Calculations on a vacancy on the nitrogen sublattice (VN) in C₄H₄BrN₂NaO₃ in C2/c (site (0.25, 0.49, 0.99), multiplicity 8, Wyckoff letter f) with HSE06 hybrid DFT yield a donor level (+1/0) above Ev of 1.55 eV, a donor level (+1/0) below Ec of 2.92 eV, an acceptor level (0/-1) above Ev of 3.46 eV and an acceptor level (0/-1) below Ec of 1.01 eV. With HSE06 hybrid DFT, we obtain for silicon on the gallium site (SiGa) in AgCuGa₂Te₂Se₂ in C2 (crystallographic site 2a located at 0, 0.51, 0) a donor level (+1/0) above Ev of 1.19 eV and a donor level (+1/0) below Ec of 0.00 eV. With r2SCAN with HSE06 band edges, we obtain for Ga on Sn's site in Sn(SO3)2 in P21/c (remark: further charges may be stable) an acceptor level (0/-1) above Ev of 1.91 eV and an acceptor level (0/-1) below Ec of 2.47 eV. With PBE0, we obtain for Y vacancy in cubic Y2O3 in Ia-3 a transition level (0/-3) above Ev of 2.18 eV. Calculations on a hydrogen interstitial (Hᵢ) in ordered MgTe₀.₅Se₀.₅ in I4̄2d with DD-RSH-CAM yield a transition level (+1/-1) above Ev of 2.03 eV and a transition level (+1/-1) below Ec of 1.99 eV. Calculations on Tm on Sr's site in BaSrO2 in R-3m with HSE06 hybrid DFT (remark: 4f levels left out) yield a donor level (+1/0) above Ev of 4.00 eV and a donor level (+1/0) below Ec of 0.00 eV. Calculations on a hydrogen interstitial (Hᵢ) in ordered In₀.₅Ga₁.₅O₃ in P1̄ with HSE06 hybrid DFT yield a donor level (+1/0) above Ev of 3.73 eV and a donor level (+1/0) below Ec of 0.03 eV. Calculations on a pair made of boron on the carbon site and a vacancy on the silicon sublattice (BC–VSi) in 4H-SiC with r2SCAN meta-GGA (remark: B_C–v_Si(-2) can rearrange into a lower defect; B_C–v_Si can rearrange into a lower defect) yield a triple acceptor level (-2/-3) above Ev of 2.30 eV. Calculations on interstitial lanthanum (Laᵢ) in A-type La₂O₃ with r2SCAN with HSE06 band edges (remark: further charges may be stable) yield a transition level (+4/+3) above Ev of 0.52 eV, a transition level (+4/+3) below Ec of 4.77 eV, a triple donor level (+3/+2) above Ev of 3.96 eV and a triple donor level (+3/+2) below Ec of 1.33 eV. Calculations on carbon on the phosphorus site (CP) in Cd₂Si₂AsP₃ in C2 (Wyckoff site 2b, x = 0, y = 0.29, z = 0.5) with r2SCAN with HSE06 band edges yield an acceptor level (0/-1) above Ev of 0.03 eV and an acceptor level (0/-1) below Ec of 1.88 eV. With HSE06 hybrid DFT, we obtain for a pair made of aluminum on the hafnium site and aluminum on the hafnium site (AlHf–AlHf) in monoclinic HfO₂ in P2₁/c (remark: the host may rearrange around Al_Hf–Al_Hf(+2); a lower state of Al_Hf–Al_Hf(+2) may be missing) a transition level (+2/0) above Ev of 0.62 eV and a transition level (+2/0) below Ec of 5.07 eV. Calculations on nitrogen on the sulfur site (NS) in LaInS₃ in Pnma (Wyckoff position 4c at (0.48, 0.25, 0.12)) with HSE06 hybrid DFT yield a transition level (+1/-1) above Ev of 0.90 eV and a transition level (+1/-1) below Ec of 0.89 eV. With r2SCAN+rVV10 with HSE06 band edges, we obtain for N on Se's site in Ra2SrSe3 in P-3m1 (site 1b at 0 0 0.5) an acceptor level (0/-1) above Ev of 1.86 eV and an acceptor level (0/-1) below Ec of 1.10 eV. With HSE06 hybrid DFT, we obtain for a hydrogen interstitial (Hᵢ) in monoclinic Ga₂O₃ (remark: at or just beyond a band edge in HSE06) a transition level (+1/-1) above Ev of 4.40 eV and a transition level (+1/-1) below Ec of -0.21 eV. With HSE06 hybrid DFT, we obtain for antisite titanium on the lutetium sublattice (TiLu) in Lu₂Ti₄O₁₁ in C2/c a donor level (+1/0) above Ev of 3.57 eV, a donor level (+1/0) below Ec of 1.24 eV, an acceptor level (0/-1) above Ev of 4.12 eV and an acceptor level (0/-1) below Ec of 0.69 eV. With HSE06 hybrid DFT, we obtain for Ni on Ta's site in Ca2Ta2O7 in C2/m (remark: further charges may be stable) a double donor level (+2/+1) above Ev of 1.05 eV, a double donor level (+2/+1) below Ec of 5.20 eV, a transition level (+1/-1) above Ev of 1.69 eV, a transition level (+1/-1) below Ec of 4.56 eV, a double acceptor level (-1/-2) above Ev of 2.48 eV and a double acceptor level (-1/-2) below Ec of 3.77 eV. Calculations on Se on Zn's site in wurtzite ZnSe in P63mc with HSE06 hybrid DFT yield a double donor level (+2/+1) above Ev of 0.17 eV, a double donor level (+2/+1) below Ec of 2.29 eV, a donor level (+1/0) above Ev of 0.53 eV, a donor level (+1/0) below Ec of 1.93 eV, an acceptor level (0/-1) above Ev of 1.89 eV and an acceptor level (0/-1) below Ec of 0.56 eV. With DD-RSH-CAM, we obtain for a vacancy on the selenium sublattice (VSe) in ordered Cd₀.₂₅Zn₀.₇₅Se in P4̄m2 (2g (0, 0.5, 0.14)) (remark: further charges may be stable) a transition level (+2/0) above Ev of 1.11 eV and a transition level (+2/0) below Ec of 1.58 eV. Calculations on antisite gallium on the tin sublattice (GaSn) in Ga₄SnO₇ in Pmn2₁ with DD-RSH-CAM yield a donor level (+1/0) above Ev of 3.13 eV, a donor level (+1/0) below Ec of 2.04 eV, an acceptor level (0/-1) above Ev of 3.59 eV and an acceptor level (0/-1) below Ec of 1.58 eV. Calculations on lithium on the strontium site (LiSr) in Sr₂Bi₂O₂S₃ in C2/m with r2SCAN with HSE06 band edges yield an acceptor level (0/-1) above Ev of 0.01 eV and an acceptor level (0/-1) below Ec of 2.07 eV. With r2SCAN with HSE06 band edges, we obtain for lithium on the calcium site (LiCa) in ordered Ba₁.₅Ca₀.₅Si in Ibam an acceptor level (0/-1) above Ev of 0.00 eV and an acceptor level (0/-1) below Ec of 0.34 eV. With r2SCAN with HSE06 band edges, we obtain for a hydrogen interstitial (Hᵢ) in tilasite (CaMg(AsO₄)F) a transition level (+1/-1) above Ev of 4.37 eV and a transition level (+1/-1) below Ec of 1.95 eV. With r2SCAN+rVV10 with HSE06 band edges, we obtain for vanadium on the tin site in Mg₂SnSiAs₄ in I4̄ a donor level (+1/0) above Ev of 0.15 eV, a donor level (+1/0) below Ec of 1.74 eV, an acceptor level (0/-1) above Ev of 0.84 eV and an acceptor level (0/-1) below Ec of 1.05 eV. With HSE06 hybrid DFT, we obtain for antisite sulfur on the silicon sublattice (SSi) in Cu₂SiS₃ in Cmc2₁ (remark: further charges may be stable) an acceptor level (0/-1) above Ev of 0.54 eV, an acceptor level (0/-1) below Ec of 1.92 eV, a double acceptor level (-1/-2) above Ev of 1.40 eV and a double acceptor level (-1/-2) below Ec of 1.06 eV.